First-principles data

[r2SCAN+rVV10] HgSb₄Se₇ [P3̄m1]: electron eff. mass (ab plane) = 0.13 m_0, electron effective mass along the c axis = 0.17 m_0
[r²SCAN] PdTl₃F₆ [I4/m]: electron eff. mass (ab plane) = 3.2 m_0, electron effective mass along the c axis = 25 m_0
[r²SCAN] Na4Pu3SbS8 [R-3m]: electron eff. mass (ab plane) = 7.2 m_0, electron effective mass along the c axis = 47 m_0
[r2SCAN+rVV10] RbCdScCl6 [P-31c]: electron eff. mass (ab plane) = 2.7 m_0
[r²SCAN] MoTmO₄F [P2₁/c]: electron effective mass me* along the a direction = 2.6 m_0, effective mass of electrons along the ab-plane normal = 3.5 m_0, electron effective mass along b = 16 m_0
[r2SCAN+rVV10] LuHCl2 [P63/mmc]: electron eff. mass (ab plane) = 0.87 m_0, electron effective mass along the c axis = 2.2 m_0
[r2SCAN+rVV10] GaLiNaBr₃ [P2₁/m]: electron effective mass along b = 0.42 m_0, me* at 2° from [101] = 0.59 m_0, me* at 3° from [101̄] = 3.1 m_0
[r2SCAN+rVV10] ordered Cs₀.₆Na₀.₄I [Immm]: electron effective mass me* along the a direction = 0.32 m_0, electron effective mass along the c axis = 0.35 m_0, electron effective mass along b = 0.36 m_0
[r2SCAN+rVV10] Sn₂ZrF₈ [C2/m]: me* at 14° from [101̄] = 0.54 m_0, me* at 17° from [101] = 2.4 m_0, electron effective mass along b = 11 m_0
[r²SCAN] SrCuAs [I41md]: electron eff. mass (ab plane) = 0.65 m_0, electron effective mass along the c axis = 18 m_0
[r2SCAN+rVV10] NpTl₂O₂Cl₄ [C2/m]: electron effective mass along b = 2.9 m_0, electron effective mass along a direction 3° from [001] = 39 m_0
[r²SCAN] Ba₂HIO₆ [Cm]: electron effective mass along b = 0.62 m_0, conduction-band effective mass at 23° from the normal to the (001) plane = 0.63 m_0, me* at 3° from [101̄] = 0.67 m_0
[r2SCAN+U] Li₄MnCr₃P₄O₁₆ [Pm]: electron effective mass along b = 1.1 m_0, conduction-band effective mass at 3° from the normal to the (001) plane = 7.4 m_0, electron effective mass in a direction tilted 3 degrees from the a axis = 49 m_0
[r2SCAN+rVV10] C₁₂H₂₃Al₂NO [P1̄]: me* at 16° from [101] = 15 m_0, me* at 6° from [11̄1̄] = 47 m_0
[r²SCAN] BaHf4N6 [Cmcm]: electron effective mass me* along the a direction = 0.34 m_0, electron effective mass along the c axis = 1.7 m_0, electron effective mass along b = 1.9 m_0
[r2SCAN+rVV10] C₁₀H₇Br₅O₂ [Cc]: me* at 2° from [101] = 1.4 m_0, electron effective mass along b = 2.2 m_0, electron effective mass in a direction tilted 20 degrees from the a axis = 24 m_0
[r2SCAN+rVV10] NaKCsAs [P3̄m1]: electron eff. mass (ab plane) = 0.17 m_0, electron effective mass along the c axis = 0.24 m_0
[r²SCAN] PbNaK₂F₆ [P2₁/c]: electron effective mass along b = 2.9 m_0, electron effective mass me* along the a direction = 3.4 m_0, effective mass of electrons along the ab-plane normal = 11 m_0
[r²SCAN] EuH₂ [Pnma]: electron effective mass along b = 0.66 m_0, electron effective mass me* along the a direction = 0.86 m_0, electron effective mass along the c axis = 1.3 m_0
[r2SCAN+rVV10] Pb(XeF2)3(PF6)2 [C2/m]: electron effective mass in a direction tilted 2 degrees from the a axis = 0.92 m_0, electron effective mass along b = 1.8 m_0, conduction-band effective mass at 2° from the normal to the (001) plane = 7.2 m_0
[r²SCAN] Cr₂Ra₃H₁₂ [P3̄m1]: electron eff. mass (ab plane) = 1.4 m_0, electron effective mass along the c axis = 2.1 m_0
[r²SCAN] Ce4AuN4Br3 [Amm2]: electron effective mass along b = 34 m_0, electron effective mass me* along the a direction = 41 m_0
[r²SCAN] MgPa₂Sb₂N₂ [C2/m]: electron effective mass along b = 1.1 m_0, me* at 25° from [101] = 2.7 m_0, me* at 4° from [101̄] = 11 m_0
[r2SCAN+rVV10] IrI2Cl [C2/m]: me* at 4° from [101] = 0.70 m_0, electron effective mass along b = 0.96 m_0, me* at 4° from [101̄] = 3.5 m_0